Calculated properties

1. solution-phase exchange [Ge(OH)5]⁻ + C3H4O4 ⇄ [Ge(C3H2O4)(OH)3(H2O)]⁻ + H2O (solvent: water), ligand, in any protonation state: malonate: r2SCAN-D4/SMD//B3LYP-D4 with no outer waters (remark: not checked against measurements, and ωB97M-V/SMD's mean absolute error on binding constants is 8.1 log units) log10 of the equilibrium constant at 25 °C 6.2
2. solution-phase reaction H3PO4 + [Hf(OH)6]²⁻ → H2O + [Hf(HPO4)(OH)4(H2O)]²⁻ (solvent: water), ligand, in any protonation state: phosphate: PBE0-D3(BJ)/SMD//B3LYP-D4 with no outer waters (remark: not checked against measurements, and ωB97M-V/SMD's mean absolute error on binding constants is 8.1 log units) log10 of the equilibrium constant at 25 °C 23.4
3. aqueous ligand substitution [RuO(OH)4] + H2O2 → [RuO(O2)(OH)2(H2O)] + H2O, ligand, in any protonation state: peroxide: ωB97M-V/SMD//B3LYP-D4 with no outer waters (remark: not checked against measurements, and ωB97M-V/SMD's mean absolute error on binding constants is 8.1 log units; a ligand is largely a radical, so the oxidation state is only formal) log10 of the equilibrium constant at 25 °C 5.0, standard Gibbs energy of reaction at 25 °C -28.7 kJ/mol
4. the aqueous equilibrium [SiO2(OH)2]²⁻ + C2H5NO2 ⇌ [SiO(C2H3NO2)(OH)2]²⁻ + H2O, ligand, in any protonation state: acetohydroxamate: ωB97M-V/SMD//B3LYP-D4 with 12 explicit outer waters (remark: not checked against measurements, and ωB97M-V/SMD's mean absolute error on binding constants is 1.8 log units) log10 of the equilibrium constant at 25 °C -0.3, standard Gibbs energy of reaction at 25 °C 1.7 kJ/mol
5. aqueous equilibrium [Ge(OH)5]⁻ + C6H6O2 ⇌ [Ge(C6H4O2)(OH)3]⁻ + 2 H2O, ligand, in any protonation state: catecholate: ωB97M-V/SMD//B3LYP-D4 with 12 explicit outer waters (remark: not checked against measurements, and ωB97M-V/SMD's mean absolute error on binding constants is 1.8 log units) log10 of the equilibrium constant at 25 °C 6.0, standard Gibbs energy of reaction at 25 °C -34.0 kJ/mol
6. solution-phase exchange [SiF2(OH)3]⁻ + HF ⇄ [SiF3(OH)2]⁻ + H2O (solvent: water): PBE0-D3(BJ)/SMD//B3LYP-D4 with no outer waters (remark: not checked against measurements, and ωB97M-V/SMD's mean absolute error on binding constants is 8.1 log units) log10 of the equilibrium constant at 25 °C 7.8
7. the aqueous equilibrium [MoO2F2(H2O)2] + HF ⇌ [MoOF3(OH)(H2O)] + H2O: DLPNO-CCSD(T)/CBS//B3LYP-D4 plus ωB97M-V/SMD solvation with no outer waters (remark: not checked against measurements, and ωB97M-V/SMD's mean absolute error on binding constants is 8.1 log units) log10 of the equilibrium constant at 25 °C -8.5
8. the aqueous equilibrium [SiO(OH)3]⁻ + C7H6O3 ⇌ [Si(C7H4O3)(OH)3]⁻ + H2O, ligand, in any protonation state: salicylate: PBE0-D3(BJ)/SMD//B3LYP-D4 with no outer waters (remark: not checked against measurements, and ωB97M-V/SMD's mean absolute error on binding constants is 8.1 log units) log10 of the equilibrium constant at 25 °C 4.5
9. aqueous equilibrium [Hf(OH)2(H2O)6]²⁺ + Cl⁻ + H⁺ ⇌ [HfCl(OH)(H2O)6]²⁺ + H2O: r2SCAN-D4/SMD//B3LYP-D4 with no outer waters and a literature proton hydration energy (remark: not checked against measurements, and ωB97M-V/SMD's mean absolute error on binding constants is 8.1 log units) log10 of the equilibrium constant at 25 °C 6.6
10. 1:1 reaction of aqueous [SiO2(OH)2]²⁻ with dissolved C3H4O4 yielding [Si(C3H2O4)(OH)4]²⁻, ligand, in any protonation state: malonate: LC-ωPBE-D3(BJ)/SMD//B3LYP-D4 with no outer waters (remark: not checked against measurements, and ωB97M-V/SMD's mean absolute error on binding constants is 8.1 log units) log10 of the equilibrium constant at 25 °C 20.4
11. aqueous ligand substitution [RuF3(OH)(H2O)2] + HF → [RuF4(H2O)2] + H2O: LC-ωPBE-D3(BJ)/SMD//B3LYP-D4 with no outer waters (remark: not checked against measurements, and ωB97M-V/SMD's mean absolute error on binding constants is 8.1 log units) log10 of the equilibrium constant at 25 °C 1.8
12. aqueous equilibrium [TeO(OH)2(H2O)] + Cl⁻ + H2O + H⁺ ⇌ [TeCl(OH)3(H2O)2]: DLPNO-CCSD(T)/CBS//B3LYP-D4 plus ωB97M-V/SMD solvation with no outer waters and a literature proton hydration energy (remark: not checked against measurements, and ωB97M-V/SMD's mean absolute error on binding constants is 8.1 log units) log10 of the equilibrium constant at 25 °C 6.4